DFT results

Q: What does RPBE-D3//r2SCAN+rVV10 give for N$_2$O adsorbed on a β-Si$_3$N$_4$(0001) surface terminated with 6.0 NH$_2$ nm⁻² and 6.0 NH nm⁻² (not dissociated, surface concentration 0.67E14 cm-2) (remark: not checked against measurements)?
A: The adsorption energy, defined as E(adsorbate/surface) − E(surface) − E(free adsorbate) is -0.23 eV.

Q: What does harmonic transition-state theory on rev-vdW-DF2 give for the reaction CH3CH2CH3* → CH3CHCH3* + H* on Ni/Si-terminated NiSi(111) (remark: this method missed its lab check on barriers)?
A: The log₁₀ of the forward rate constant k$_f$ (s⁻¹) at 200 °C is 1.5, the log₁₀ of the forward rate constant k$_f$ (s⁻¹) at 300 °C is 3.3, the log₁₀ of the forward rate constant k$_f$ (s⁻¹) at 400 °C is 4.6, the log10 of the backward rate constant in site⁻¹ s⁻¹ at 300 °C and unit coverages is -3.6 and the base-10 logarithm of the reactive sticking coefficient at 300 °C is -9.0.

Q: What does r2SCAN meta-GGA give for a missing lithium atom on the L12 Al$_3$Li(110) surface terminated by a mixed aluminum–lithium layer (surface atoms displaced to the lowest-energy structure found in the as-cut cell) (remark: this method missed its lab check on pure metals' adatoms; this form of the face wouldn't be stable in equilibrium)?
A: The diffusion barrier E$_m$ along [001] is 0.32 eV and the Arrhenius activation energy for diffusion (formation + migration) in direction [001], stoichiometric material at 300 °C is 0.90 eV.

Q: What does harmonic transition-state theory on r2SCAN+rVV10//rev-vdW-DF2 give for the reaction CHC(O)CHC* → CCHCO* + CH* on Mo(110) (remark: the same calculation in rev-vdW-DF2 missed its lab check on barriers)?
A: The log₁₀ of the forward rate constant k$_f$ (s⁻¹) at 200 °C is 6.7, the log₁₀ of the forward rate constant k$_f$ (s⁻¹) at 300 °C is 7.9, the log₁₀ of the forward rate constant k$_f$ (s⁻¹) at 400 °C is 8.7 and the log10 of the backward rate constant in site⁻¹ s⁻¹ at 300 °C and unit coverages is 1.1.

Task: estimate the HSE06 hybrid DFT result for one added water molecule (whole or as two hydroxyls) in amorphous In-Ga-Zn oxide (In:Ga:Zn = 1:4:1) (at a site beside a void where it rests at charge 0 as two hydroxyls, with O bonded to Ga at 2.01 Å, In at 2.11 Å, and O bonded to Ga at 1.93 Å, In at 2.33 Å) (remark: a learned potential made the glass; not checked against measurements, and a related check on crystals missed; one site in one model).
Answer: dissociation energy ΔE$_{diss}$ (intact molecule → two hydroxyls) -0.67 eV

Task: estimate the r2SCAN+rVV10 result for anatase TiO2 with 1 Sn for Ti in 8 formula units ((001) film at +2% biaxial strain, space group P2) (remark: not checked against measurements).
Answer: ECoN(Sn) 6, maximum Sn displacement from the ideal position 0.01 Å and maximum O displacement from the ideal position 0.09 Å

Task: estimate the GGA-PBEsol result for P$_{\mathrm{Al}}$ in B2 ruthenium aluminide (Pm$\bar{3}$m, cubic) (remark: not checked against measurements).
Answer: formation energy change ΔE$_{form}$ for a -1.5% hydrostatic change in cell volume -65 meV, formation energy change ΔE$_{form}$ for a +1.5% hydrostatic change in cell volume 63 meV, formation energy relative to the unstrained crystal at -2% biaxial strain in the (001) plane -73 meV, formation energy relative to the unstrained crystal at +2% biaxial strain in the (001) plane 107 meV, formation energy relative to the unstrained crystal at -1% strain under [100] uniaxial stress -13 meV and formation energy relative to the unstrained crystal at +1% strain under [100] uniaxial stress 17 meV

Task: estimate the r2SCAN ΔSCF on r2SCAN+rVV10 geometries result for a surface Ga atom (bonded to 4 O, and to I of the adsorbate; 1.8 Å below the adsorbate-free surface's top heavy atom) beside intact adsorbed SiH2I2 on pristine surface of amorphous InGaZnO$_4$ (adsorbed at an areal density of 0.86/nm²) (remark: its lab check passed, but had no case like this; one small patch, and a learned potential made the glass; its calibration, in a metal, may not carry over; at best metastable, as a reacted form is lower).
Answer: BE(Ga 2p3/2) relative to E$_{vac}$ of the surface prior to adsorption (single-line experimental calibration) 1122.86 eV